| compound | system | method | remark | result |
|---|---|---|---|---|
| gaseous VCl3(NCO)⁻ | triplet, anion of: trichloro(isocyanato)vanadium | ωB97X-D3(BJ) | - | Hirshfeld partial charge on vanadium 0.32 e; Hirshfeld charge on each Cl atom -0.30 e; Hirshfeld charge on the isocyanato ligand -0.43 e; Hirshfeld ρ$_s$(V) 1.79; Hirshfeld atomic spin population of each Cl 0.05; Hirshfeld spin population on the isocyanato ligand 0.07 |
| low-density amorphous structure of InGaZnO$_4$ at 5.53 grams per cubic centimetre | In atom (bonded to 5 O; to 6 O without the defect; 2.23 Å from the defect) at an O vacancy (charge +2; the missing O was bonded to 1 In and 3 Zn; nearest metals Zn at 2.1 Å, In at 2.2 Å, Zn at 2.7 Å, Zn at 2.8 Å and Ga at 3.3 Å) | r2SCAN | such values missed their lab check, which had only other elements; a learned potential made the glass | quadrupole coupling constant C_Q of ¹¹⁵In -228 MHz; electric field gradient asymmetry parameter 0.14 |
| an antiparallel bilayer of SnSe2 on ZrSe2 in AbC CbA stacking | sites lettered from the bottom, anions in capitals, strained to a common lattice | optB86b-vdW | not checked against measurements | electrostatic potential step Δφ across the slab (vacuum above minus below) 76.7 mV |
| gas-phase dissociation MoF5(NHMe)⁺ → MoF5 + NHMe⁺ (rearranged) | - | ωB97M-V//ωB97X-D3(BJ) | not checked against measurements; the ion is at best metastable | 0 K dissociation energy -1.78 eV |
| ALD surface step TiCl$_4$* + H* → TiCl$_3$* + HCl* on the Al-terminated γ-TiAl(110) slab | - | harmonic transition-state theory on RPBE//rev-vdW-DF2 | may include the slab's own magnetism | lg(k$_f$/s⁻¹) at 200 °C, site-normalised, unit coverages -7.0; lg(k$_f$/s⁻¹) at 300 °C, site-normalised, unit coverages -3.3; lg(k$_f$/s⁻¹) at 400 °C, site-normalised, unit coverages -0.6; base-10 logarithm of the per-site reverse rate constant in s⁻¹ at 300 °C and unit coverages 9.4 |
| gas-phase negative-ion formation process CuF + e⁻ → F⁻ + Cu | - | B2GP-PLYP-D3(BJ)//ωB97X-D3(BJ) | not checked against measurements | reaction threshold energy from thermochemistry at 0 K 0.77 eV |
| amorphous Ga2O3 | O atom (bonded to 3 Ga; 2.67 Å from the defect) at an O vacancy holding one H (charge -1; as H on metal; the missing O was bonded to 4 Ga; nearest metals Ga at 1.2 Å, Ga at 1.5 Å, Ga at 3.2 Å, Ga at 3.4 Å and Ga at 3.4 Å) | HSE06 on r2SCAN geometries | such values missed their lab check; a learned potential made the glass; metals trap two of the electrons, and in HSE06 such forms are almost never as stable as charge +1 | C_Q(¹⁷O) 7.58 MHz |
| reaction CCCHO* + O* → CCCO* + OH* on the Cu(111) surface | - | RPBE//rev-vdW-DF2 | not checked against measurements | ΔE of reaction with adsorbates at infinite separation -0.67 eV |